First-principles data

rhombohedral NaReN2 (R3m); DFT-r2SCAN; magnetization M: 0.00 μ_B/atom
tetragonal KLi5O3 (P4/nmm); DFT-r2SCAN; magnetization M: 0.00 μ_B/atom
tetragonal NpPt2Si2 (P4/nmm); DFT-r2SCAN (remark: the magnetic order is undecided); magnetization M: 0.00 μ_B/atom
RaPd3 (P-62m); DFT-r2SCAN; magnetization M: 0.00 μ_B/atom
LuYAl2O6 (Pmn21); DFT (LDA); magnetization M: 0.00 μ_B/atom
tetragonal Cs2Pt5GaP2 (P4/mmm); r2SCAN+rVV10; magnetization M: 0.00 μ_B/atom
cubic ZrNb (Pm-3m); DFT-r2SCAN; magnetization M: 0.00 μ_B/atom
orthorhombic SrPdH (Cmcm); DFT-r2SCAN; magnetization M: 0.00 μ_B/atom
monoclinic Cu5Ga (C2/m); DFT-r2SCAN; magnetization M: 0.00 μ_B/atom
gamma-TiAl (P4/mmm); DFT-PBE; magnetization M: 0.00 μ_B/atom
BaLa4Cu5O15 (P4/m); DFT-r2SCAN; magnetization M: 0.00 μ_B/atom
orthorhombic FeCo2Sn3 (Cmmm); DFT-r2SCAN; magnetization M: 0.00 μ_B/atom
tetragonal HoNi4P2 (P42/mnm); DFT-r2SCAN (remark: 4f moments left out); magnetization M: 0.00 μ_B/atom
orthorhombic BaPa2Ir3 (Cmcm); DFT-r2SCAN; magnetization M: 0.00 μ_B/atom
Rh3Cd2Ge (Cmmm); DFT-r2SCAN; magnetization M: 0.00 μ_B/atom
hexagonal Sr2CuSi (P63/mmc); r2SCAN+rVV10 (remark: the magnetic order is undecided); magnetization M: 0.05 μ_B/atom
CaThGe3 (P-4m2); DFT-r2SCAN; magnetization M: 0.00 μ_B/atom
Ca2Ge (Fm-3m); DFT-r2SCAN; magnetization M: 0.00 μ_B/atom
orthorhombic AlB (Cmcm); DFT-r2SCAN; magnetization M: 0.00 μ_B/atom
trigonal Tl2Sb4O9 (P3); r2SCAN+rVV10; magnetization M: 0.00 μ_B/atom
monoclinic Ba2(PO4)I (P21/c); BEEF-vdW; magnetization M: 0.00 μ_B/atom
ThTeF2 (Pmmn); r2SCAN+D4; magnetization M: 0.00 μ_B/atom
Eu2OF2 (P-3m1); DFT-r2SCAN (remark: the magnetic order is undecided); magnetization M: 2.80 μ_B/atom
tetragonal Hg2CdZnS4 (P-4m2); r2SCAN+rVV10; magnetization M: 0.00 μ_B/atom